## fluorinated monoclinic HfO2(-111) with a surface F density of 18.3 × 10¹⁴ cm⁻², surface Hf atom (bonded to 3 O and 5 F, and to N of the adsorbate; 1.6 Å below the adsorbate-free surface's top heavy atom) beside intact adsorbed Zr(NMe2)4, coverage 0.76 per nm²
PBEsol ΔSCF on r2SCAN+rVV10 geometries results
remark: its lab check passed, but had no case like this; the surface is metastable, as it has a lower form; a bond of the surface opens; less sure, as electrons probably drifted into a level that the hole pulls down; less sure for a transition metal in a compound
Hf 4f7/2 chemical shift referenced to the substrate's own Hf 4f7/2 line: 1.10 eV